Computed values

crystal, space group, system, theory, mean outward shift of the defect site's first shell of neighbours [Å], largest shift of a host atom [Å]
normal spinel magnesium orthotitanate, Fd-3m, "neutral point defect Mg_Ti, 28-site supercell", DFT (PBE), 0.147, 0.147
Cd5HgS6, P3m1, "neutral Cd vacancy (site 4 of 5), 36-atom cell", DFT (PBEsol), -0.134, 0.222